First-principles data

Task: estimate the HSE06 result for GeSSnTe [Pm] (+1.5% axial strain in the [010] direction).
Answer: calculated energy gap 0.93 eV

Task: estimate the r2SCAN result for GaNiZr4 [P4/mcc] (external pressure of 9 GPa).
Answer: calculated energy gap 0.00 eV

Task: estimate the MS0 result for C7H9N [C2/c] (at 3 GPa).
Answer: calculated energy gap 3.70 eV

Task: estimate the HSE06 result for Hg2Cd6S7Se [P3m1] (on the lattice of Pb2Cd6S7Se).
Answer: calculated energy gap 0.99 eV

Q: What does HSE06+D3 give for tellurium(VI) fluoride (TeF6) [Im-3m] (external pressure of 6 GPa)?
A: The calculated energy gap is 7.40 eV.

In the lab, NbN (phase not stated) at ambient pressure shows a band gap of 0 eV (a metal, no gap).
Q: What does HSE06 give for zincblende niobium mononitride (external pressure of 1.5 GPa)?
A: The calculated energy gap is 0.00 eV.

Q: What does HISS give for La8S3Sb2SeY2 [C2/m]?
A: The calculated energy gap is 0.00 eV.

Task: estimate the PBE0 result for Cd2Mg4S5Se [P3m1] (under +3% shear between [11-20] and [0001]).
Answer: calculated energy gap 2.97 eV